crystal; functional; remark; adsorption energy from the free atom, once it has entered or rearranged the surface [eV]
isolated ruthenium adatom on the (110) surface of copper subjected to 3% tensile biaxial strain; r2SCAN+rVV10; "this method missed its lab check on metal adatoms; one such structure, met by chance"; -4.717